First-principles data

Mo₃Al (010) surface (Immm), thickness t = 6.6 Å | r²SCAN+rVV10 (remark: doubtful: it includes the strain energy of another functional's geometry) | specific surface energy: 2.90 J m-2
Al (aluminum) (Fm3̄m), (001) slab, thickness t = 16.1 Å | PBEsol | specific surface energy: 1.16 J m-2; vs expt.: Al (Fm-3m): mean surface energy = 0.98 J/m²
Ni2TlS2 (I4/mmm), (100) surface, 5.6 Å film | r2SCAN (remark: doubtful: it includes the strain energy of another functional's geometry) | specific surface energy: 0.50 J m-2
Ga₃P₂As (100) surface (I4̄m2), thickness t = 7.8 Å | PBEsol | specific surface energy: 0.80 J m-2
Cs₃OCl (010) surface (Pnma), thickness t = 9.0 Å | LDA (remark: doubtful: it includes the strain energy of another functional's geometry) | specific surface energy: 0.29 J m-2
InGaNAs (112̄0) surface (R3m), thickness t = 3.7 Å | PBE (remark: doubtful: it includes the strain energy of another functional's geometry) | specific surface energy: 0.45 J m-2
Nb₂AsP (010) surface (Imm2), thickness t = 5.1 Å | r2SCAN | specific surface energy: 2.65 J m-2
RuWN2 (P3m1), (11-20) surface, 5.6 Å film | LDA | specific surface energy: 1.85 J m-2
galena (lead sulfide) (Fm3̄m), (001) slab, thickness t = 11.8 Å | LDA (remark: doubtful: it includes the strain energy of another functional's geometry) | specific surface energy: 0.31 J m-2
WMoSi₄ (110) surface (P4/mmm), thickness t = 9.0 Å | r2SCAN | specific surface energy: 2.36 J m-2
W₂MoGe₃Si₃ (010) surface (Cm), thickness t = 7.0 Å | PET-MAD-S 1.6 (machine-learned potential) | specific surface energy: 1.84 J m-2
SrAlGe (P-6m2), (11-20) surface, 10.8 Å film | LDA (remark: doubtful: it includes the strain energy of another functional's geometry) | specific surface energy: 0.98 J m-2
chalcopyrite copper gallium diselenide (110) surface, thickness t = 4.0 Å | LDA (remark: doubtful: it includes the strain energy of another functional's geometry) | specific surface energy: 0.51 J m-2
Li₂FeNiO₄ (100) surface (I4̄m2), thickness t = 3.9 Å | PW91 (remark: doubtful: it includes the strain energy of another functional's geometry) | specific surface energy: 0.51 J m-2
Cu₂GeSe₃ (copper germanium selenide) (Cc), (010) slab, thickness t = 17.9 Å | PBEsol+D3(BJ) (remark: doubtful: it includes the strain energy of another functional's geometry) | specific surface energy: 0.76 J m-2
polar orthorhombic zirconia (100) surface, thickness t = 5.3 Å | PBE (remark: doubtful: it includes the strain energy of another functional's geometry) | specific surface energy: 0.99 J m-2; vs expt.: ZrO2 (phase not stated): mean surface energy = 0.6 J/m²
AgInSn (010) surface (Amm2), thickness t = 8.7 Å | PBE (remark: doubtful: it includes the strain energy of another functional's geometry) | specific surface energy: 0.47 J m-2
Ga₃As₂Sb (010) surface (Cc), thickness t = 7.1 Å | MACE-MPA-0+D3(BJ) (machine-learned potential) | specific surface energy: 0.69 J m-2
InAlN2 (P3m1), (11-20) surface, 9.9 Å film | PET-MAD-S 1.6 (machine-learned potential) | specific surface energy: 1.52 J m-2
Ru₂NiAl₃ (010) surface (Cmmm), thickness t = 6.2 Å | PBEsol | specific surface energy: 2.46 J m-2
SnO₂ (tin dioxide) (P3₁21), (0001) slab, thickness t = 8.3 Å | PBEsol | specific surface energy: 0.54 J m-2
InSn (P63/mmc), (10-10) surface, 12.0 Å film | MACE-MPA-0 (machine-learned potential) | specific surface energy: 0.29 J m-2
clinocervantite (antimony tetroxide), (001) slab, thickness t = 14.3 Å | PBEsol | specific surface energy: 1.60 J m-2
baddeleyite-type titanium dioxide (001) surface (P2₁/c), thickness t = 10.0 Å | PET-MAD-S 1.6 (machine-learned potential) | specific surface energy: 0.83 J m-2; vs expt.: TiO2 (rutile, P42/mnm): mean surface energy = 2.2 J/m² (anhydrous surface)
fcc zirconium (001) surface, thickness t = 9.1 Å | r2SCAN | specific surface energy: 1.52 J m-2; vs expt.: Zr (α (hcp), P63/mmc): mean surface energy = 1.9 J/m²
SrFe₂O₃ (100) surface (Cmmm), thickness t = 5.8 Å | MACE-MPA-0 (machine-learned potential) | specific surface energy: 0.88 J m-2
ZrRuP (Pnma), (001) surface, 3.6 Å film | PBE (remark: doubtful: it includes the strain energy of another functional's geometry) | specific surface energy: 2.18 J m-2
scheelite-type lead tungstate (001) surface, thickness t = 14.9 Å | r2SCAN | specific surface energy: 0.36 J m-2
cubic indium nitride (110) surface, thickness t = 3.6 Å | revTPSS (remark: doubtful: it includes the strain energy of another functional's geometry) | specific surface energy: 1.14 J m-2
sinoite (disilicon dinitride oxide), (110) slab, thickness t = 9.4 Å | PBEsol | specific surface energy: 1.93 J m-2
Mo3TlTe3 (P63/m), (10-10) surface, 8.4 Å film | LDA (remark: doubtful: it includes the strain energy of another functional's geometry) | specific surface energy: 0.18 J m-2
PdNiGe₂ (100) surface (Pmn2₁), thickness t = 3.5 Å | PBE (remark: doubtful: it includes the strain energy of another functional's geometry) | specific surface energy: 0.97 J m-2